Computed values

HSE06 predicts that the nitrogen-on-oxygen substitutional defect in InGaZnO4 (amorphous, low density, 4.75 g/cm³) (nearest neighbors of the original O atom: Ga (1.88 Å), Zn (2.01 Å), In (2.26 Å), In (2.45 Å)) (remark: a learned potential made the glass; not checked against measurements, and a related check on crystals missed; one site in one model) has a transition level above valence band (+1/-1) of 1.79 eV.
DD-RSH-CAM predicts that a Ni(i) center in zinc-blende aluminum monophosphide (remark: a lower state may be missing; less sure for a partly filled d or f shell; this method missed its lab check) has a transition level above valence band (+2/+1) of 0.71 eV and a transition level below conduction band (+2/+1) of 1.78 eV.